1. intermetallic Sr₂Cu₁₅Zn₂ [R3̄m, No. 166]: r²SCAN number of 3d electrons per copper atom in filled states 9.8, band center ε_3d − EF of occupied Cu states -3.12 eV, number of 3d electrons per zinc atom in filled states 10, band center ε_3d − EF of occupied Zn states -7.74 eV
2. barium yttrium gallium oxide (BaYGa₃O₇) [Cmm2, No. 35]: r²SCAN number of 4p electrons per gallium atom in filled states 0.8, Ga 4p-band center vs. VBM (occupied states) -2.85 eV, number of 2p electrons per oxygen atom in filled states 5.0, O 2p-band center vs. VBM (occupied states) -1.67 eV
3. intermetallic Y₂NbRu₃ [Cmmm, No. 65]: r²SCAN number of 4d electrons per yttrium atom in filled states 2.1, band center ε_4d − EF of occupied Y states -2.23 eV, number of 4d electrons per niobium atom in filled states 3.9, band center ε_4d − EF of occupied Nb states -2.89 eV, number of 4d electrons per ruthenium atom in filled states 7.4, band center ε_4d − EF of occupied Ru states -2.17 eV
4. C₁₇H₁₆AgClN₂ [P1̄, No. 2]: r2SCAN+rVV10 number of 4d electrons per silver atom in filled states 9.8, Ag 4d-band center vs. VBM (occupied states) -2.26 eV, number of 2p electrons per carbon atom in filled states 2.9, C 2p-band center vs. VBM (occupied states) -4.76 eV, number of 2p electrons per nitrogen atom in filled states 3.0, N 2p-band center vs. VBM (occupied states) -5.93 eV
5. CsIn(CO₃)₂ [R3̄, No. 148]: r²SCAN number of 2p electrons per carbon atom in filled states 1.4, C 2p-band center vs. VBM (occupied states) -5.91 eV, number of 2p electrons per oxygen atom in filled states 4.8, O 2p-band center vs. VBM (occupied states) -3.05 eV
6. intermetallic Hf₃AuGa₃ [C2/m, No. 12]: r²SCAN number of 4p electrons per gallium atom in filled states 2.5, band center ε_4p − EF of occupied Ga states -3.10 eV
7. TlAgSbBr6 [P-31c]: r2SCAN+rVV10 number of 6s electrons per thallium atom in filled states 1.7, band center ε_6s − EF of occupied Tl states -4.31 eV, number of 6p electrons per thallium atom in filled states 1.0, number of 4d electrons per silver atom in filled states 9.8, band center ε_4d − EF of occupied Ag states -2.63 eV, number of 5s electrons per antimony atom in filled states 1.9
8. BaTi₄(PO₄)₆ [R3̄, No. 148]: r²SCAN number of 5p electrons per barium atom in filled states 5.9, Ba 5p-band center vs. VBM (occupied states) -10.15 eV, number of 3d electrons per titanium atom in filled states 1.9, Ti 3d-band center vs. VBM (occupied states) -3.75 eV, number of 3p electrons per phosphorus atom in filled states 1.0, P 3p-band center vs. VBM (occupied states) -5.02 eV